Simulation summary

According to LAK on r2SCAN geometries, an In atom (bonded to 5 O; 3.72 Å from the defect) at an O vacancy (charge 0; the missing O was bonded to 1 In, 1 Ga and 1 Zn; nearest metals In at 1.4 Å, Ga at 1.4 Å, Zn at 2.6 Å, Zn at 3.4 Å and Zn at 3.5 Å) in InGaZnO$_4$ (amorphous, low density, 5.24 g/cm³) (remark: such values missed their lab check, which had only other elements; a learned potential made the glass) has a ¹¹⁵In nuclear quadrupole coupling constant (C_Q) of 196 MHz.